Computed values

When Rh6Al6SiGe2 (No. 148) is calculated with MS0 (remark: doubtful: it includes the strain energy of another functional's geometry), the E_f is -0.79 eV atom⁻¹.

We ran DFT-HSE06 on Sc3Zr (No. 59) and found that its E_f is -0.01 eV atom⁻¹.

When BaPtZn (No. 194) is calculated with DFT-PBEsol, the E_f is -0.60 eV atom⁻¹.

When AlB2N2P (I-4m2) is calculated with r2SCAN+D3(BJ)-ATM, the E_f is -0.72 eV atom⁻¹.

When MoSnSe4 (No. 59) is calculated with r2SCAN+rVV10, the E_f is -0.30 eV atom⁻¹.

When Mg2Cd3AgCu2 (No. 21) is calculated with DFT-HSE06, the E_f is -0.06 eV atom⁻¹.

When Ir3CuAl4 (No. 123) is calculated with DFT-r2SCAN, the E_f is -0.84 eV atom⁻¹.

When BaPtTeO6 (No. 149) is calculated with SevenNet-l3i5 (machine-learned potential), the E_f is -1.38 eV atom⁻¹.